Computed values

Task: estimate the rev-vdW-DF2 result for the surface reaction N2H4(ads) → 2 NH2(ads) on Mo(110) with 1.7 preadsorbed Cp ligands per nm² (in-plane cell area 1.75 nm²) (remark: this method missed its lab check on clean surfaces' barriers; any barrier to entering the layer is left out).
Answer: E<sub>TS</sub> relative to the gas-phase reactant -1.20 eV

Task: estimate the r²SCAN+rVV10 result for adsorbed CF<sub>2</sub> on the clean (001) surface of C54-TiSi<sub>2</sub> (undissociated, 0.64 molecules/nm²) (remark: a lower site may have been missed; the thin slab distorts; the surface is metastable, as it has a lower form; at best metastable, as a reacted form is lower in r2SCAN+rVV10).
Answer: E<sub>def</sub>(surface) 0.45 eV, adsorbate contribution to the deformation energy 0.79 eV, adsorbate-slab interaction energy, excluding deformation energies -4.05 eV, ΔE<sub>c</sub>,nl on adsorption (nonlocal dispersion term) -0.20 eV, adsorption ΔZPE 0.04 eV and highest adsorbate harmonic frequency 765 cm⁻¹

Q: What does rev-vdW-DF2//r²SCAN+rVV10 give for the H<sub>2</sub>/m-HfO<sub>2</sub>(-111) adsorption system, fluorinated surface with 18.3 fluorine atoms/nm² (undissociated, 0.76 molecules/nm²) (remark: not checked against measurements; the surface is metastable, as it has a lower form)?
A: The E<sub>ads</sub> (negative for stable adsorption) is -0.07 eV.

Q: What does rev-vdW-DF2 give for CHOH(ads) on F-precovered Ir(111) with an F areal density of 11.6 × 10^14 cm⁻² (periodic surface cell of 1.03 square nanometres)?
A: The q<sub>ads</sub> (Bader) is 0.54 e, the work function shift upon adsorption is -0.52 eV and the largest harmonic frequency of the adsorbed species is 2921 cm⁻¹.

Task: estimate the scalar-relativistic PBE0 result for the isolated neutral V–Tl diatomic system (lowest-energy spin-unrestricted solution found) (remark: unlike r2SCAN's).
Answer: 2M_S at R = 1.1 Å 2 and 2M_S at R = 1.4 Å 6

Task: estimate the DFT-r2SCAN result for a Ga atom (neighbours O at 1.83, 1.85, 1.86 and 1.86 Å; nearest metal Zn at 2.77 Å; 2.6 Å from the defect) at interstitial H (charge 0; as H on metal; nearest metals Zn at 1.7 Å, Ga at 2.1 Å, Ga at 2.6 Å, Ga at 2.7 Å and Ga at 3.1 Å) in amorphous 1:4:1 indium-gallium-zinc oxide (remark: a learned potential made the glass; this form is never the stable one in HSE06).
Answer: s-orbital spin population in the atom's PAW sphere -0.001 electrons, n<sub>p</sub>↑ − n<sub>p</sub>↓ within the atomic PAW sphere -0.002 electrons and d spin density integrated over the atom's PAW sphere 0.000 electrons

Task: estimate the r²SCAN+rVV10 result for Cu(111) with adsorbed SnF<sub>4</sub> and no other surface species or termination layer (undissociated, 1.14 molecules/nm²) (remark: this method missed its lab check; partly dissociated, with a bond stretched by over 18%).
Answer: E<sub>ads</sub> (negative for stable adsorption) -2.66 eV

Task: estimate the HSE06 on r²SCAN geometries result for a Ga atom (bonded to 4 O; 3.59 Å from the defect) at interstitial H (charge -1; as a hydroxyl; nearest metals Zn at 2.4 Å, Ga at 2.5 Å, In at 2.5 Å, In at 3.0 Å and Ga at 3.2 Å) in amorphous 2:2:1 indium-gallium-zinc oxide (remark: such values missed their lab check; a learned potential made the glass; it may ionize in a larger cell; metals trap two of the electrons, and in HSE06 such forms are almost never as stable as charge +1).
Answer: gallium-71 quadrupolar coupling C_Q 11.2 MHz

Task: estimate the PBE0-D3(BJ) result for gaseous Cu(mmp) (mmp: 1-methoxy-2-methyl-2-propoxo).
Answer: μ 4.23 D, HOMO energy level -5.69 eV, calculated HOMO–LUMO gap 3.73 eV, ZPE 414.6 kJ mol⁻¹, standard absolute molar entropy, 298 K 418 J/(mol K) and harmonic ν̃ of the most intense IR band 1155 cm⁻¹

Q: What does RPBE give for Zr migration by the vacancy mechanism in Al (space group Fm-3m) (path: the lowest for long-range travel, on Al's site, paired with a vacancy of Al) (remark: the same calculation in PBEsol missed its lab check)?
A: The minimum eigenvalue of ΔP<sub>ij</sub> = P<sub>ij</sub>(saddle) − ⟨P<sub>ij</sub>(ground state)⟩, averaged over orientations, P being the elastic dipole tensor (positive for expansion) is -4.4 eV, the intermediate principal value of the saddle-point elastic dipole tensor relative to the orientation-averaged ground state (positive = expansive) is -2.6 eV and the ΔP<sub>max</sub>, largest principal elastic dipole of the transition state after subtracting the orientation-averaged ground-state dipole (positive for dilatation of the crystal) is 5.8 eV.

Q: What does r²SCAN+rVV10 give for the reaction C2H5* → H* + C2H4(g) (β-hydride elimination; the group's β H atom goes to a surface Ge atom that is two bonds from its site) at the two atoms of one dimer (Ge-C2H5 and Ge-H) on otherwise clean Si(001)-2×1, with its top layer of Ge (2.36 nm² cell)?
A: The change in activation barrier due to zero-point energy is -0.18 eV.

Q: What does r²SCAN ΔSCF on r²SCAN+rVV10 geometries give for a surface O atom (bonded to Si, and to Hf of the adsorbate; 0.2 Å below the adsorbate-free surface's top heavy atom) beside the adsorbed product of the step O-H* + HfCl4 → O-HfCl3* + HCl on SiO<sub>2</sub> (amorphous, dried, strained and exposed Si, free OH: 1.4/nm²) (coverage 0.69 × 10¹⁴ cm⁻²) (remark: its lab check passed, but had no case like this; one small patch, and a learned potential made the glass; the surface is metastable, as it has a lower form; the product may have lower forms)?
A: The O 1s BE (vs. E<sub>vac</sub> of the adsorbate-free surface, one-point calibration to experiment) is 537.65 eV, the O 1s BE shift from the substrate signal is -0.52 eV, the initial-state contribution to the O 1s core-level shift relative to the substrate peak is 0.07 eV and the final-state component of the O 1s CLS (referenced to the substrate line) is -0.59 eV.

Task: estimate the r²SCAN + T-matrix and Boltzmann transport result for iodine at a substitutional site in cubic diamond (C) (q = +1, n<sub>def</sub> = 1 × 10²⁰ cm⁻³, no scattering by free carriers) (remark: this method missed its lab check on dopants that give free carriers).
Answer: decrease in the lattice contribution to the thermal conductivity at 300 K 85 % and excess thermal resistivity at 300 K 2.5 m K/kW

Task: estimate the rev-vdW-DF2 result for an adlayer of NiCp on Ni/Si-terminated NiSi(111) (periodic surface cell of 1.16 square nanometres) (remark: not checked against measurements; a forced packing, past saturation).
Answer: mean energy of formation per adsorbate from Ni(s), CH<sub>4</sub>(g) and H<sub>2</sub>(g) at 5.2 per nm² 5.47 eV

Task: estimate the rev-vdW-DF2 result for the reaction of adsorbed HI with adsorbed O to give adsorbed OH and adsorbed I on the Si-terminated (10-12) surface of NbSi<sub>2</sub> (remark: this method missed its lab check; the surface itself rearranges).
Answer: activation energy relative to the separately adsorbed reactants 0.07 eV

Task: estimate the r²SCAN-D4//ωB97X-D3(BJ) result for gaseous Au(N2) (name: (dinitrogen)gold) (remark: not checked against measurements).
Answer: ionization energy without geometry relaxation 9.43 eV, adiabatic IP (cation undergoes rearrangement) 8.22 eV, vertical EA 2.30 eV, adiabatic electron affinity (AEA) 2.28 eV and anion vertical detachment energy 2.31 eV

Task: estimate the CCSD(T)//ωB97X-D3(BJ) result for dissociative ionization of gas-phase ZrHF by electron impact to give ZrH⁺ + F + 2e⁻ (remark: not checked against measurements).
Answer: minimum energy thermochemically required for the reaction at 0 K 13.43 eV

Q: What does DFT-HSE06 give for an antimony atom occupying a germanium lattice site in alpha-GeSe (chemical potentials referenced to the elemental phases) (remark: not checked against measurements)?
A: The defect formation enthalpy with the Fermi energy at midgap is 0.45 eV, the equilibrium charge state for a mid-gap Fermi level is 1 e, the ΔE<sub>f</sub>(q = +1) with the Fermi energy at the VBM is -0.23 eV and the ΔE<sub>f</sub>(q = -1) with the Fermi energy at the VBM is 1.97 eV.

Q: What does rev-vdW-DF2 give for MoO2(NH2) adsorbed on Mo/N-terminated β-Mo2N(001)?
A: The q<sub>ads</sub> (Bader) is -1.01 e, the ΔWF on adsorption, 1.08 nm² per adsorbate is -0.12 eV and the largest harmonic frequency of the adsorbed species is 3431 cm⁻¹.

Task: estimate the RPBE//r²SCAN+rVV10 result for the etch step Cl2(g) → 2 Cl (each on 3 Co) (Cl2 breaking its Cl-Cl bond) on Co(0001) at zero adsorbate coverage (in-plane supercell area: 0.84 nm2) (remark: not checked against measurements).
Answer: reaction energy relative to the separated reactants -3.69 eV

Task: estimate the DD-RSH-CAM result for a silicon interstitial in rutile GeO<sub>2</sub>.
Answer: nearest-neighbour Si–O distance, charge state +4 1.60 Å and nearest-neighbour Si–O distance, charge state +2 1.65 Å

Q: What does LAK + Boltzmann transport with a constant mean free path give for CuHfSiAs (space group P4/nmm) (r²SCAN geometry) (remark: the same calculation in r2SCAN missed its lab check; so anisotropic that a polycrystal's value can lie far from the mean)?
A: The apparent carrier concentration from the magnitude of the mean Hall coefficient at 295 K is 1.02 ×10²² cm⁻³ and the 295 K Hall mobility per nm of MFP is 2.04 cm²/(V s).

Q: What does r²SCAN+rVV10 give for the etch step (*Ge)2(*GeH)GeF + HF(g) + H2O(g) → (*Ge)(*GeH)GeF2 + *GeH + H2O(g) (HF breaking the Ge-Ge back bond, with H2O as the proton's relay) on Ge(100)-(2×1):H with one H per dimer atom (lateral cell size: 1.28 nm²)?
A: The Ge-F distance at the transition state (a bond that the reaction forms) is 1.82 Å, the O-H distance at the transition state (a bond that the reaction forms) is 1.00 Å, the Ge-H distance at the transition state (a bond that the reaction forms) is 1.82 Å, the fluorine–hydrogen separation in the transition state for the bond that breaks is 1.55 Å, the oxygen–hydrogen separation in the transition state for the bond that breaks is 1.24 Å and the scissile Ge–Ge bond length in the transition-state geometry is 3.21 Å.

Q: What does PBEsol on HSE06 geometries give for a titanium atom occupying a tin lattice site in rutile SnO<sub>2</sub> (charge +1, spin 1/2, about C2v symmetry, nucleus: Sn with 6 O at 2.06 to 2.09 Å, 4.2 Å from the atom with the most spin, mean of 4 alike) (remark: the isotropic part lacks core polarization)?
A: The isotropic ¹¹⁹Sn hyperfine coupling constant A<sub>iso</sub> is 18.8 MHz and the A<sub>dip</sub>(¹¹⁹Sn) (A∥ = A<sub>iso</sub> + 2A_dip) is -0.26 MHz.

Q: What does ωB97M-V//ωB97X-D3(BJ) (ωB97X-V for some structures) give for the gas-phase conversion of MoOF<sub>4</sub> to MoO(SiH<sub>3</sub>)F<sub>3</sub> via silylation by SiH<sub>4</sub> with release of HF (remark: not checked against measurements)?
A: The singlet TS enthalpy relative to isolated reactants (T = 298 K) is 187.7 kJ mol⁻¹.

Q: What does rev-vdW-DF2//r²SCAN+rVV10 give for the reaction GaCl3(g) + H* → GaCl2* + HCl(g) (exchange with a surface group; the molecule's Cl atom bonds to the surface group's H atom, and the rest of the molecule stays on the surface) at a surface Al atom on AlN(0001):H (three-quarters of the surface atoms H-terminated, A = 1.00 nm² per cell) (remark: not checked against measurements)?
A: The energy barrier measured from the adsorbed state is 1.51 eV and the transition-state energy relative to the separated reactants is -0.42 eV.

Q: What does scalar-relativistic r²SCAN give for the isolated neutral Li–Sb diatomic system (lowest-energy spin-unrestricted solution found)?
A: The S² expectation value at an internuclear distance of 0.35 Å is 0.00, the S² expectation value at an internuclear distance of 0.4 Å is 0.00, the S² expectation value at an internuclear distance of 0.45 Å is 0.00, the S² expectation value at an internuclear distance of 0.5 Å is 0.00, the S² expectation value at an internuclear distance of 0.6 Å is 0.00 and the S² expectation value at an internuclear distance of 0.7 Å is 0.00.

Task: estimate the DFT-HSE06 result for interstitial O in alpha-Al2O3 (space group R-3c) (net spin 1 μB at charge +1 and 0 μB at charge 0) (remark: such energies were too low in their lab check).
Answer: E<sub>em</sub> for electron capture at q = +1 (vertical, if radiative) 5.07 eV and E<sub>abs</sub> for hole photoemission to the valence band from q = +1 (vertical) 3.04 eV

Task: estimate the rev-vdW-DF2 result for B2 AlNi (space group Pm-3m) (remark: not checked against measurements).
Answer: Gibbs free energy of formation at 200 °C (harmonic approximation) -0.651 eV per atom, Gibbs free energy of formation at 300 °C (harmonic approximation) -0.650 eV per atom and Gibbs free energy of formation at 400 °C (harmonic approximation) -0.649 eV per atom

Q: What does DFT-r2SCAN give for a N3≡Si• dangling bond near the Si<sub>3</sub>N<sub>4</sub>/Al<sub>0.25</sub>Ga<sub>0.75</sub>N polar-face interfaces (5.1 Å into the amorphous Si3N4 from interface 2, the N face, (000-1), of Al0.25Ga0.75N against Si3N4, total charge 0, reaction: Si-H + HF → Si-F + H2) (remark: one path at one site in one model; not checked against measurements)?
A: The barrier for the forward reaction is 1.68 eV, the E<sub>TS</sub> − E<sub>FS</sub> is 0.71 eV and the reaction energy is 0.98 eV.

Task: estimate the ωB97X-D3(BJ) result for gaseous Ti(OEt)4 (name: tetraethoxotitanium).
Answer: zero-point vibrational energy (ZPVE) 7.708 eV

Task: estimate the ωB97M(2)//PBE0-D3(BJ) result for the gas-phase reaction InMe2(NHEt) → InHMe2 + HN=CHMe (remark: not checked against measurements).
Answer: ΔH‡ (298 K), one step 130.7 kJ mol⁻¹